Relaxed structures from a DFT study of an O vacancy near the interface of SiO2 on Si(001) (model 3)

They can include metastable forms and reference structures, such as a clean host or a free molecule. Learned potentials proposed many of the starting structures, and made any amorphous part.

A reaction's end (H7O68Si133, charge +1), relaxed in r2SCAN:
208
Lattice="10.8886 0 0 0 10.8886 0 0.5359 0.1607 30.0152" pbc="T T T"
O 2.819 8.186 0.148
O 8.329 2.696 0.242
Si 4.397 4.107 0.62
Si 1.662 7.096 0.602
Si 3.937 9.309 0.623
Si 1.29 1.285 0.709
Si 9.147 9.094 0.745
Si 7.253 1.556 0.763
Si 9.439 3.772 0.825
Si 7.459 7.373 0.772
Si 2.824 5.407 1.849
Si 5.584 8.206 1.945
Si 2.833 0.028 1.967
Si 5.678 2.768 2.043
Si 8.332 5.513 1.97
Si 0.099 8.202 1.97
Si 8.305 10.841 2.094
Si 0.054 2.619 2.173
Si 4.236 1.381 3.325
Si 1.5 4.082 3.326
Si 4.231 6.756 3.264
Si 6.989 4.155 3.396
Si 9.726 6.784 3.381
Si 1.465 9.56 3.35
Si 6.851 9.56 3.412
Si 9.641 1.262 3.515
Si 2.865 8.147 4.641
Si 2.87 2.733 4.698
Si 0.176 5.429 4.744
Si 5.57 5.462 4.726
Si 8.292 8.163 4.696
Si 5.543 0.038 4.767
Si 8.303 2.732 4.76
Si 0.155 10.843 4.819
Si 1.517 1.369 6.098
Si 6.93 1.386 6.116
Si 4.226 4.087 6.086
Si 9.694 4.068 6.104
Si 1.536 6.808 6.076
Si 6.944 6.816 6.088
Si 4.189 9.511 6.068
Si 9.645 9.49 6.119
Si 8.314 5.436 7.436
Si 0.148 8.14 7.446
Si 5.575 8.18 7.444
Si 2.854 10.877 7.448
Si 0.155 2.711 7.473
Si 5.582 2.74 7.468
Si 2.88 5.45 7.461
Si 8.301 10.894 7.463
Si 4.217 1.362 8.796
Si 9.67 1.355 8.842
Si 1.524 4.071 8.821
Si 6.966 4.088 8.825
Si 4.241 6.813 8.836
Si 9.686 6.775 8.804
Si 1.491 9.516 8.813
Si 6.927 9.541 8.82
Si 8.307 8.144 10.129
Si 2.889 2.713 10.184
Si 8.317 2.732 10.211
Si 5.617 5.446 10.19
Si 11.047 5.418 10.172
Si 2.86 8.177 10.191
Si 5.56 10.92 10.172
Si 11.036 10.87 10.191
Si 1.539 1.338 11.541
Si 1.521 6.764 11.537
Si 6.99 6.802 11.547
Si 9.645 9.485 11.502
Si 4.206 9.575 11.549
Si 6.894 1.396 11.552
Si 4.259 4.08 11.551
Si 9.713 4.082 11.577
Si 5.599 8.198 12.83
Si 8.237 10.842 12.806
Si 11.107 2.705 12.898
Si 2.925 5.439 12.916
Si 8.363 5.458 12.948
Si 10.985 8.085 12.85
Si 5.578 2.767 12.999
Si 2.86 10.905 12.985
Si 9.633 1.296 14.07
Si 4.299 6.87 14.23
Si 1.445 9.407 14.184
Si 6.913 9.517 14.242
Si 1.619 4.041 14.295
Si 7.001 4.147 14.345
Si 4.222 1.402 14.402
Si 9.712 6.792 14.37
Si 10.9 10.756 15.421
Si 8.394 2.651 15.522
Si 2.837 8.128 15.573
Si 8.309 8.235 15.641
Si 11.159 5.393 15.655
Si 5.785 5.725 15.669
Si 5.592 10.869 15.659
Si 3.109 2.944 15.85
O 1.082 0.9 16.125
Si 10.127 3.625 16.775
Si 7.227 1.156 16.898
Si 3.995 9.645 16.897
Si 9.398 9.811 16.946
Si 4.344 4.558 16.988
Si 1.886 6.497 16.993
Si 6.886 7.205 17.193
Si 0.833 1.998 17.286
O 2.349 2.597 17.326
O 8.322 10.956 17.493
O 3.121 5.548 17.565
H 3.086 10.594 17.598
O 6.569 2.115 18.097
H 9.698 3.961 18.177
O 10.021 9.008 18.242
O 1.103 7.162 18.264
Si 5.374 8.572 18.382
H 8.242 3.947 18.516
O 11.165 1.213 18.583
Si 5.899 3.519 18.564
O 7.451 4.476 18.799
O 9.533 6.468 18.943
Si 10.641 7.689 18.965
Si 7.934 6.196 19.091
O 6.036 9.828 19.23
O 4.803 7.524 19.524
O 5.358 3.409 20.065
Si 10.808 1.24 20.159
O 4.685 0.892 20.534
O 9.207 1.131 20.455
O 11.036 8.126 20.466
O 0.452 2.65 20.714
O 7.613 6.339 20.664
Si 5.602 10.459 20.668
O 0.61 10.801 20.792
Si 4.56 2.409 21.086
O 3.021 2.824 21.089
Si 4.513 7.731 21.118
O 1.524 4.987 21.375
O 3.002 7.258 21.421
O 4.761 9.305 21.449
Si 10.869 9.435 21.41
O 6.946 10.895 21.426
Si 8.523 0.207 21.619
Si 1.587 3.366 21.613
O 9.267 9.656 21.588
O 5.504 6.831 22.02
Si 6.965 6.169 22.165
Si 2.299 6.082 22.286
O 5.247 2.559 22.535
O 6.918 4.596 22.547
O 0.714 9.186 22.811
O 8.771 0.896 23.046
O 1.264 2.937 23.127
O 3.449 5.243 23.059
O 7.754 6.959 23.327
O 1.35 6.722 23.413
Si 6.173 3.49 23.487
H 1.751 3.321 23.866
Si 0.657 8.068 23.976
O 7.182 2.538 24.304
O 10.03 7.708 24.303
Si 8.075 1.195 24.471
O 5.277 4.274 24.579
Si 3.889 5.094 24.605
Si 8.576 7.202 24.71
O 7.158 10.804 24.904
O 2.697 4.214 25.274
O 4.071 6.539 25.289
O 1.374 8.632 25.283
O 9.279 1.464 25.509
O 8.679 5.795 25.519
O 7.933 8.362 25.642
O 5.419 8.817 25.696
Si 6.86 9.552 25.906
H 2.864 10.584 25.896
O 0.746 2.682 26.156
Si 4.544 7.632 26.398
Si 2.161 9.424 26.454
Si 10.141 2.228 26.638
Si 2.026 3.563 26.601
O 9.349 3.603 26.993
Si 8.966 5.182 26.997
O 3.245 8.351 27.048
O 3.134 2.62 27.295
O 5.314 4.141 27.395
O 6.916 10.168 27.407
O 5.415 6.817 27.502
O 1.638 4.776 27.584
O 1.109 9.943 27.57
O 5.377 1.435 27.728
O 10.195 6.026 27.667
O 10.338 1.161 27.848
O 7.615 5.358 27.856
Si 4.578 2.814 27.992
Si 6.027 5.435 28.093
Si 6.151 0.219 28.485
Si 0.58 5.525 28.548
Si 11.02 10.757 28.572
O 9.917 9.729 29.181
O 1.377 6.721 29.288
O 5.097 10.181 29.297
H 7.707 7.296 29.354
O 7.218 0.912 29.475
O 4.414 3.111 29.578
O 10.901 4.445 29.599
H 2.359 2.381 29.731
O 5.747 5.358 29.695
O 0.94 0.35 29.882

A reaction's end (H7O68Si133, charge +1), relaxed in r2SCAN:
208
Lattice="10.8886 0 0 0 10.8886 0 0.5359 0.1607 30.0152" pbc="T T T"
O 2.836 8.188 0.145
O 8.349 2.698 0.238
Si 4.398 4.112 0.623
Si 1.68 7.1 0.61
Si 3.953 9.312 0.625
Si 1.3 1.291 0.717
Si 9.157 9.099 0.749
Si 7.266 1.562 0.759
Si 9.461 3.769 0.83
Si 7.471 7.375 0.776
Si 2.832 5.41 1.86
Si 2.845 0.03 1.967
Si 5.692 2.775 2.04
Si 8.349 5.515 1.97
Si 0.112 8.208 1.972
Si 5.596 8.208 1.951
Si 8.313 10.846 2.095
Si 0.066 2.619 2.186
Si 4.249 1.386 3.325
Si 1.51 4.084 3.338
Si 4.244 6.758 3.272
Si 7.004 4.158 3.398
Si 9.739 6.788 3.384
Si 1.479 9.563 3.355
Si 6.863 9.564 3.418
Si 9.649 1.262 3.523
Si 2.877 8.149 4.648
Si 2.885 2.735 4.704
Si 5.585 5.464 4.732
Si 8.305 8.166 4.701
Si 5.555 0.043 4.771
Si 8.314 2.734 4.767
Si 0.187 5.433 4.752
Si 0.167 10.845 4.825
Si 1.53 1.371 6.104
Si 6.941 1.388 6.124
Si 4.241 4.088 6.094
Si 9.705 4.071 6.111
Si 1.549 6.81 6.085
Si 6.958 6.819 6.093
Si 4.202 9.515 6.074
Si 9.658 9.491 6.127
Si 8.327 5.44 7.443
Si 0.168 2.714 7.48
Si 5.595 2.741 7.478
Si 2.894 5.452 7.469
Si 0.16 8.141 7.457
Si 5.589 8.182 7.45
Si 2.867 10.879 7.455
Si 8.314 10.896 7.471
Si 4.229 1.362 8.806
Si 1.537 4.072 8.831
Si 6.981 4.091 8.833
Si 4.256 6.816 8.844
Si 9.699 6.776 8.815
Si 1.506 9.519 8.822
Si 6.94 9.542 8.829
Si 9.684 1.358 8.851
Si 8.32 8.146 10.14
Si 2.902 2.714 10.196
Si 8.331 2.736 10.221
Si 5.632 5.449 10.198
Si 11.06 5.419 10.184
Si 2.874 8.179 10.2
Si 5.572 10.919 10.182
Si 11.051 10.873 10.2
Si 1.535 6.766 11.546
Si 9.66 9.488 11.511
Si 1.551 1.34 11.555
Si 6.905 1.4 11.557
Si 4.275 4.083 11.559
Si 9.727 4.083 11.592
Si 7.004 6.803 11.561
Si 4.219 9.574 11.563
Si 5.611 8.195 12.847
Si 8.25 10.849 12.809
Si 0.23 2.704 12.917
Si 2.938 5.438 12.924
Si 11 8.088 12.86
Si 5.593 2.771 13.008
Si 8.376 5.46 12.965
Si 2.874 10.907 13
Si 9.634 1.3 14.086
Si 4.309 6.861 14.246
Si 1.457 9.409 14.199
Si 6.93 9.524 14.244
Si 1.637 4.043 14.307
Si 4.238 1.409 14.414
Si 7.015 4.144 14.362
Si 9.734 6.794 14.383
Si 10.908 10.761 15.433
Si 8.42 2.666 15.55
Si 2.848 8.126 15.586
Si 8.325 8.245 15.639
Si 0.285 5.382 15.667
Si 5.797 5.719 15.69
Si 5.619 10.883 15.663
Si 3.123 2.945 15.872
O 1.083 0.926 16.117
Si 10.117 3.658 16.834
Si 7.247 1.172 16.918
Si 4.019 9.652 16.886
Si 4.353 4.553 17.024
Si 1.893 6.495 17.008
Si 9.409 9.813 16.961
Si 6.93 7.191 17.191
Si 0.827 2.019 17.283
O 2.353 2.596 17.342
O 8.335 10.96 17.513
O 3.132 5.551 17.593
H 3.115 10.592 17.608
O 6.555 2.111 18.121
H 9.656 4.018 18.193
O 1.108 7.162 18.278
Si 5.4 8.553 18.346
O 10.018 8.999 18.259
Si 6.071 3.606 18.524
O 11.181 1.198 18.576
O 7.361 4.557 18.849
O 9.539 6.442 18.947
Si 10.627 7.664 18.968
Si 7.939 6.105 19.062
O 6.072 9.796 19.226
O 4.776 7.529 19.493
Si 10.812 1.219 20.142
O 5.58 3.367 20.217
O 4.684 0.861 20.5
O 9.212 1.122 20.452
O 11.022 8.101 20.478
Si 5.625 10.424 20.646
O 0.473 2.617 20.723
O 7.646 6.372 20.662
O 0.603 10.78 20.79
O 3.065 2.893 20.916
H 6.167 3.863 20.866
Si 4.526 2.324 21.114
Si 4.489 7.73 21.079
O 1.513 4.973 21.38
O 2.981 7.259 21.407
O 4.763 9.297 21.437
Si 10.86 9.415 21.407
O 6.941 10.915 21.425
Si 8.528 0.201 21.611
Si 1.626 3.354 21.561
O 9.257 9.646 21.598
O 5.474 6.814 21.974
Si 6.934 6.154 22.1
O 6.765 4.51 22.332
Si 2.287 6.083 22.277
O 5.143 2.506 22.585
O 0.708 9.176 22.816
O 8.777 0.898 23.038
O 3.448 5.243 23.04
O 1.472 2.842 23.074
O 1.345 6.708 23.416
O 7.662 6.795 23.375
Si 6.126 3.47 23.467
H 1.893 3.293 23.816
Si 0.607 8.04 23.959
O 7.181 2.554 24.244
O 9.96 7.662 24.174
Si 8.078 1.205 24.456
O 5.305 4.328 24.545
Si 3.889 5.119 24.589
Si 8.541 7.162 24.697
O 7.154 10.824 24.897
O 2.725 4.212 25.264
O 4.068 6.566 25.259
O 1.245 8.567 25.324
O 9.265 1.507 25.499
O 8.702 5.795 25.551
O 7.917 8.363 25.592
O 5.411 8.839 25.694
H 2.777 10.53 25.777
Si 6.859 9.562 25.894
O 0.743 2.701 26.141
Si 4.532 7.649 26.384
Si 2.102 9.398 26.422
Si 10.142 2.244 26.64
Si 2.028 3.574 26.592
O 9.354 3.612 27.021
Si 8.969 5.189 27.034
O 3.218 8.354 27.009
O 3.128 2.628 27.295
O 5.306 4.145 27.383
O 6.928 10.177 27.394
O 5.398 6.821 27.481
O 1.634 4.798 27.556
O 1.111 9.958 27.568
O 5.375 1.436 27.721
O 10.188 6.035 27.712
O 10.338 1.162 27.831
O 7.6 5.367 27.861
Si 4.576 2.816 27.992
Si 6.009 5.443 28.089
Si 6.162 0.225 28.481
Si 0.594 5.527 28.561
Si 11.022 10.767 28.574
O 9.922 9.738 29.183
O 1.401 6.719 29.292
O 5.118 10.179 29.293
H 7.713 7.303 29.359
O 7.231 0.928 29.46
O 4.423 3.115 29.575
O 10.939 4.43 29.605
H 2.369 2.393 29.744
O 5.723 5.374 29.685
O 0.944 0.372 29.875

A reaction's end (H7O68Si133, charge +1), relaxed in r2SCAN:
208
Lattice="10.8886 0 0 0 10.8886 0 0.5359 0.1607 30.0152" pbc="T T T"
O 2.819 8.191 0.147
O 8.329 2.702 0.241
Si 4.401 4.109 0.623
Si 1.664 7.101 0.601
Si 3.938 9.315 0.62
Si 1.291 1.289 0.712
Si 9.147 9.097 0.742
Si 7.256 1.561 0.764
Si 9.441 3.775 0.825
Si 7.458 7.377 0.766
Si 2.825 5.411 1.845
Si 5.584 8.21 1.94
Si 2.836 0.034 1.964
Si 5.682 2.772 2.046
Si 8.331 5.519 1.964
Si 0.099 8.207 1.967
Si 8.307 10.845 2.092
Si 0.053 2.622 2.174
Si 4.236 1.386 3.322
Si 1.497 4.088 3.322
Si 4.229 6.762 3.259
Si 1.465 9.568 3.344
Si 6.99 4.162 3.394
Si 9.723 6.789 3.375
Si 6.849 9.566 3.406
Si 9.639 1.267 3.514
Si 2.862 8.153 4.634
Si 2.866 2.738 4.69
Si 0.172 5.434 4.737
Si 5.567 5.469 4.72
Si 8.289 8.167 4.688
Si 5.541 0.042 4.762
Si 8.301 2.738 4.756
Si 0.154 10.848 4.814
Si 1.513 1.376 6.091
Si 6.925 1.392 6.109
Si 4.22 4.093 6.075
Si 9.69 4.075 6.098
Si 1.53 6.816 6.066
Si 6.94 6.823 6.081
Si 4.184 9.518 6.061
Si 9.64 9.495 6.11
Si 8.308 5.443 7.429
Si 2.873 5.457 7.447
Si 0.141 8.145 7.437
Si 5.569 8.186 7.435
Si 2.849 10.883 7.441
Si 0.149 2.717 7.465
Si 5.572 2.746 7.457
Si 8.296 10.898 7.451
Si 4.21 1.37 8.787
Si 9.662 1.359 8.83
Si 1.517 4.082 8.808
Si 6.955 4.094 8.812
Si 4.231 6.819 8.822
Si 9.678 6.784 8.796
Si 1.482 9.523 8.802
Si 6.921 9.548 8.809
Si 8.298 8.153 10.122
Si 2.88 2.725 10.171
Si 8.3 2.732 10.192
Si 11.038 5.425 10.16
Si 5.606 5.454 10.175
Si 2.851 8.182 10.175
Si 5.557 10.927 10.159
Si 11.026 10.875 10.179
Si 1.526 1.351 11.521
Si 6.889 1.397 11.547
Si 4.255 4.087 11.538
Si 9.69 4.086 11.548
Si 1.511 6.775 11.524
Si 6.974 6.81 11.535
Si 9.633 9.495 11.496
Si 4.2 9.58 11.528
Si 10.971 8.093 12.837
Si 5.596 8.217 12.823
Si 8.226 10.845 12.813
Si 11.063 2.699 12.869
Si 2.917 5.445 12.898
Si 8.342 5.457 12.924
Si 2.857 10.916 12.95
Si 5.573 2.775 12.987
Si 9.606 1.308 14.085
Si 1.437 9.439 14.143
Si 1.563 4.055 14.237
Si 4.282 6.891 14.218
Si 6.999 4.143 14.343
Si 9.682 6.793 14.339
Si 6.904 9.524 14.258
Si 4.23 1.389 14.376
Si 10.905 10.766 15.408
Si 2.821 8.181 15.539
Si 8.398 2.674 15.56
Si 11.109 5.389 15.614
Si 5.849 5.793 15.645
Si 8.295 8.213 15.644
Si 5.595 10.889 15.687
Si 3.021 2.9 15.756
O 1.079 0.919 16.113
Si 4.162 4.691 16.643
Si 10.12 3.656 16.824
Si 7.277 1.136 16.932
Si 1.788 6.574 16.909
Si 4.003 9.64 16.905
Si 9.43 9.77 16.93
Si 0.831 2.017 17.283
O 2.36 2.612 17.283
Si 6.935 7.175 17.263
O 3.05 5.602 17.412
O 8.361 10.912 17.469
H 3.095 10.579 17.623
H 5.181 3.958 17.901
O 6.716 1.985 18.245
H 9.703 4.037 18.187
O 1.095 7.184 18.245
O 10.021 8.991 18.247
Si 5.377 8.546 18.392
O 11.204 1.209 18.581
Si 6.315 3.41 18.852
O 7.499 4.493 18.887
O 9.561 6.442 18.966
Si 10.634 7.675 18.983
Si 7.978 6.067 19.137
O 6.016 9.812 19.24
O 4.774 7.507 19.521
Si 10.851 1.225 20.16
O 5.522 3.303 20.218
O 9.251 1.119 20.465
O 11.055 8.12 20.474
O 4.68 0.831 20.637
O 0.516 2.623 20.722
O 7.688 6.343 20.713
Si 5.627 10.412 20.704
O 0.652 10.783 20.788
O 3.092 2.85 21.08
Si 4.527 7.681 21.126
Si 4.602 2.352 21.18
O 1.542 4.965 21.397
O 3.009 7.243 21.447
Si 10.909 9.426 21.424
O 6.989 10.871 21.414
O 4.828 9.238 21.493
Si 8.559 0.205 21.631
Si 1.643 3.346 21.62
O 9.314 9.661 21.632
O 5.502 6.734 21.987
Si 6.985 6.127 22.173
Si 2.309 6.064 22.31
O 6.946 4.551 22.568
O 5.232 2.514 22.654
O 0.763 9.169 22.821
O 8.77 0.924 23.05
O 1.348 2.886 23.131
O 3.461 5.227 23.082
O 1.354 6.697 23.437
O 7.701 6.941 23.367
Si 6.193 3.48 23.542
H 1.824 3.281 23.871
Si 0.655 8.047 23.981
O 10.011 7.702 24.25
O 7.202 2.541 24.374
Si 8.094 1.192 24.49
O 5.312 4.308 24.614
Si 3.908 5.098 24.626
Si 8.573 7.194 24.713
O 7.184 10.792 24.909
O 2.726 4.205 25.294
O 4.066 6.551 25.299
O 1.332 8.591 25.32
O 9.308 1.443 25.522
O 8.703 5.791 25.523
O 7.955 8.354 25.664
O 5.437 8.816 25.703
H 2.83 10.565 25.844
Si 6.881 9.545 25.915
O 0.757 2.685 26.162
Si 4.55 7.64 26.404
Si 2.148 9.416 26.448
Si 10.155 2.227 26.648
Si 2.037 3.562 26.613
O 9.356 3.598 26.999
Si 8.972 5.177 27.001
O 3.254 8.368 27.048
O 3.133 2.612 27.317
O 5.308 4.142 27.405
O 6.93 10.169 27.415
O 5.415 6.819 27.51
O 1.645 4.778 27.59
O 1.122 9.955 27.578
O 5.386 1.436 27.728
O 10.195 6.023 27.68
O 10.354 1.172 27.868
O 7.615 5.355 27.852
Si 4.582 2.81 28.001
Si 6.028 5.436 28.096
Si 6.158 0.22 28.485
Si 0.586 5.525 28.552
Si 11.029 10.76 28.58
O 9.921 9.731 29.18
O 1.379 6.726 29.288
H 7.707 7.301 29.348
O 5.101 10.184 29.294
O 7.221 0.915 29.479
O 4.423 3.104 29.589
O 10.914 4.445 29.607
H 2.352 2.384 29.727
O 5.753 5.358 29.699
O 0.943 0.343 29.899

A reaction's end (H7O68Si133, charge +1), relaxed in r2SCAN:
208
Lattice="10.8886 0 0 0 10.8886 0 0.5359 0.1607 30.0152" pbc="T T T"
O 2.821 8.196 0.148
O 8.327 2.707 0.239
Si 4.401 4.112 0.617
Si 1.665 7.105 0.602
Si 3.941 9.318 0.622
Si 1.297 1.29 0.703
Si 9.154 9.104 0.745
Si 7.255 1.563 0.763
Si 9.438 3.781 0.824
Si 7.462 7.385 0.772
Si 2.825 5.413 1.846
Si 5.585 8.215 1.945
Si 2.837 0.038 1.967
Si 5.68 2.775 2.044
Si 8.331 5.523 1.97
Si 0.102 8.211 1.972
Si 8.307 10.85 2.095
Si 0.05 2.62 2.167
Si 4.235 1.392 3.327
Si 1.496 4.088 3.321
Si 4.228 6.766 3.264
Si 6.987 4.167 3.397
Si 9.724 6.795 3.381
Si 1.465 9.573 3.351
Si 6.85 9.572 3.412
Si 9.637 1.274 3.518
Si 2.861 8.158 4.642
Si 2.866 2.744 4.697
Si 0.173 5.437 4.742
Si 5.566 5.474 4.727
Si 8.289 8.174 4.696
Si 5.541 0.049 4.768
Si 8.298 2.744 4.763
Si 0.152 10.855 4.82
Si 1.512 1.382 6.099
Si 6.923 1.399 6.12
Si 4.219 4.1 6.087
Si 9.689 4.082 6.106
Si 1.53 6.819 6.076
Si 6.939 6.83 6.088
Si 4.184 9.524 6.069
Si 9.639 9.502 6.12
Si 8.307 5.452 7.438
Si 0.14 8.151 7.448
Si 5.57 8.193 7.446
Si 2.848 10.89 7.45
Si 0.149 2.724 7.476
Si 5.572 2.754 7.471
Si 2.873 5.463 7.462
Si 8.295 10.907 7.465
Si 4.202 1.38 8.801
Si 9.662 1.369 8.845
Si 1.514 4.087 8.825
Si 6.958 4.103 8.825
Si 4.233 6.828 8.837
Si 9.676 6.792 8.81
Si 1.482 9.53 8.814
Si 6.918 9.556 8.823
Si 8.297 8.163 10.137
Si 2.873 2.729 10.196
Si 8.308 2.748 10.212
Si 11.035 5.433 10.178
Si 5.608 5.46 10.19
Si 2.85 8.191 10.19
Si 5.55 10.938 10.171
Si 11.027 10.884 10.194
Si 1.51 6.781 11.538
Si 6.978 6.816 11.55
Si 9.636 9.506 11.512
Si 4.193 9.596 11.545
Si 1.514 1.355 11.555
Si 6.883 1.415 11.551
Si 4.249 4.098 11.554
Si 9.7 4.095 11.584
Si 5.581 8.216 12.824
Si 8.225 10.87 12.813
Si 11.077 2.716 12.923
Si 2.909 5.453 12.916
Si 10.977 8.102 12.854
Si 5.571 2.785 13.001
Si 8.351 5.474 12.952
Si 2.846 10.922 12.986
Si 9.586 1.322 14.119
Si 4.276 6.896 14.222
Si 1.428 9.434 14.189
Si 6.91 9.525 14.231
Si 1.606 4.054 14.298
Si 4.206 1.426 14.401
Si 6.975 4.177 14.355
Si 9.708 6.803 14.37
Si 10.886 10.777 15.438
Si 8.383 2.732 15.587
Si 2.819 8.152 15.573
Si 8.302 8.246 15.632
Si 5.569 10.87 15.639
Si 11.143 5.392 15.655
Si 5.768 5.77 15.657
Si 3.094 2.961 15.859
O 1.064 0.935 16.125
Si 7.239 1.133 16.842
Si 10.115 3.676 16.866
Si 3.998 9.646 16.907
Si 4.329 4.594 16.967
Si 1.861 6.514 16.981
Si 9.4 9.799 16.956
Si 6.918 7.192 17.192
Si 0.818 2.023 17.301
O 2.345 2.605 17.338
O 8.314 10.96 17.486
O 3.102 5.573 17.552
H 3.107 10.607 17.618
O 6.442 2.041 18.212
H 9.663 4.036 18.225
O 1.075 7.175 18.248
O 9.98 8.992 18.264
Si 5.406 8.557 18.358
O 11.167 1.201 18.587
Si 5.916 3.74 18.615
H 5.929 1.447 18.808
O 7.325 4.536 18.793
O 9.514 6.425 18.919
Si 10.597 7.65 18.963
Si 7.914 6.081 19.067
O 6.08 9.814 19.221
O 4.806 7.528 19.502
O 5.252 3.466 20.051
Si 10.799 1.186 20.16
O 4.858 0.936 20.403
O 9.196 1.046 20.452
O 11.012 8.07 20.466
O 7.638 6.354 20.653
Si 5.637 10.415 20.668
O 0.436 2.581 20.759
O 0.61 10.741 20.773
Si 4.571 2.403 21.081
Si 4.501 7.724 21.091
O 3.004 2.659 21.152
O 1.584 4.904 21.359
O 3.003 7.213 21.393
O 4.697 9.321 21.404
Si 10.886 9.377 21.413
O 6.962 10.791 21.483
Si 8.542 0.144 21.65
Si 1.585 3.289 21.642
O 9.293 9.601 21.649
O 5.519 6.871 22.002
Si 6.977 6.185 22.136
Si 2.324 6.028 22.267
O 5.293 2.526 22.509
O 6.897 4.611 22.53
O 0.766 9.128 22.796
O 3.492 5.22 23.047
O 8.791 0.879 23.051
O 1.247 2.922 23.167
O 7.749 6.956 23.325
O 1.362 6.656 23.391
Si 6.193 3.486 23.472
H 1.735 3.321 23.897
Si 0.68 8.008 23.959
O 7.218 2.548 24.283
O 10.046 7.666 24.275
Si 8.096 1.198 24.471
O 5.28 4.229 24.578
Si 3.912 5.082 24.6
Si 8.584 7.196 24.697
O 7.168 10.819 24.913
O 2.703 4.231 25.276
O 4.113 6.53 25.274
O 1.388 8.56 25.278
O 9.301 1.468 25.506
O 8.671 5.796 25.522
O 7.967 8.378 25.625
O 5.446 8.814 25.689
H 2.846 10.549 25.849
Si 6.883 9.554 25.904
O 0.762 2.694 26.162
Si 4.57 7.626 26.387
Si 2.162 9.39 26.433
Si 10.158 2.232 26.639
Si 2.043 3.573 26.605
O 9.36 3.604 26.993
Si 8.977 5.183 26.996
O 3.267 8.34 27.033
O 3.155 2.626 27.286
O 5.338 4.142 27.394
O 6.931 10.163 27.41
O 5.439 6.817 27.496
O 1.109 9.921 27.545
O 1.659 4.778 27.6
O 5.393 1.435 27.722
O 10.213 6.028 27.65
O 10.359 1.158 27.842
O 7.636 5.359 27.871
Si 4.598 2.816 27.988
Si 6.046 5.437 28.096
Si 6.163 0.218 28.483
Si 0.59 5.532 28.547
Si 11.041 10.749 28.558
O 9.934 9.735 29.182
O 1.378 6.733 29.287
O 5.104 10.185 29.294
H 7.708 7.311 29.354
O 7.226 0.914 29.476
O 4.429 3.113 29.573
O 10.899 4.459 29.599
H 2.365 2.403 29.739
O 5.753 5.364 29.695
O 0.983 0.344 29.854
